DFT results

DD-PBE0 on HSE06 geometries run on HfZrO4 (Pc), F on O's site next to Ta on Hf's site, polar orthorhombic phase, Hf and Zr in alternate (001) planes, charge -1, spin 1/2, on the O site with 2 Hf and 2 Zr at a mean 2.19 Å, about C1 symmetry, nucleus: Zr with 6 O at 1.99 to 2.29 Å and 1 F at 2.33 Å, 3.88 Å from the atom with the most spin (remark: hardly checked against measurements for such a metal; this charge is never the stable one; the isotropic part is numerically unsure by about 3 MHz; the isotropic part lacks core polarization) finished: isotropic ⁹¹Zr hyperfine coupling a = -7.65 MHz
DD-PBE0 on HSE06 geometries run on m-ZrO₂, complex formed by a native O interstitial and Zr-site Hf, charge -1, spin 1/2, about C1 symmetry, nucleus: Zr with 8 O at 2.07 to 2.33 Å, 2.11 Å from the atom with the most spin (remark: this charge is never the stable one; the isotropic part is numerically unsure by about 3 MHz; the isotropic part lacks core polarization) finished: isotropic ⁹¹Zr hyperfine coupling a = 14.9 MHz